First-principles data

| Compound | Symmetry | Method | Result |
|---|---|---|---|
| PdMg2Sr | Cmcm, orthorhombic | DFT-r2SCAN | E_form -0.45 eV atom⁻¹ |
| CdSbAt | P2_1/m, monoclinic | r2SCAN+rVV10 | E_hull 38 meV per atom; density 6.30 g/cm3; formation enthalpy with spin-orbit coupling -0.209 eV atom⁻¹ |
| Ti2PdCu3Al2 | P-4m2 | DFT-r2SCAN | volume-normalized absorption cross section of a small nanosphere in water (400–700 nm) 15 μm²/μm³; volume-normalized absorption cross section of a small nanosphere in water (700–1350 nm) 6.5 μm²/μm³ |
| In3Zn3Zr2 | Pmmm, orthorhombic | DFT-r2SCAN | In 5p orbital occupancy per atom 2.5; occupied In 5p band center relative to the Fermi level -3.39 eV |
| Au3AgMg2 | C2/m, monoclinic | DFT-r2SCAN | imaginary part of the interband dielectric function at 3 eV 7.4; imaginary part of the interband dielectric function at 5 eV 3.7 |
| CuBaP | P-6m2, hexagonal | DFT-r2SCAN | B/G ratio 1.53; longitudinal speed of sound 4.64 km/s; transverse sound velocity 2.74 km/s; average sound velocity 3.04 km/s; Debye temperature T_D 317 K; glass limit of κ_lat 0.69 W/m·K |
| Mg2CoGa8 | P4/mmm | DFT-r2SCAN | volume-normalized absorption cross section of a small nanosphere in water (400–700 nm) 7.4 μm²/μm³; volume-normalized absorption cross section of a small nanosphere in water (700–1350 nm) 2.2 μm²/μm³ |
| PbTlLiF6 | P312, trigonal | DFT-r2SCAN | Pb 6p orbital occupancy per atom 0.6; band center ε_6p − E_VBM of occupied Pb states -3.23 eV; F 2p orbital occupancy per atom 5.6; band center ε_2p − E_VBM of occupied F states -2.62 eV |
| MgRuF6 | R-3 | DFT-HSE06 | theoretical smallest direct band-gap energy E_g,dir 2.57 eV |
| AlMgCa | Pmmn, orthorhombic | DFT-r2SCAN | lightness (L*) 86; colour parameter a* 1; b* value 13; chroma C* 13 |
| SrRb2P2O7 | C2/c, monoclinic | DFT-r2SCAN | 46 component of the elastic stiffness tensor in Voigt notation 1.7 GPa |
| TlGeBrF2 | P2_1/m, monoclinic | DFT-r2SCAN | r²SCAN energy gap without spin-orbit interaction 3.32 eV |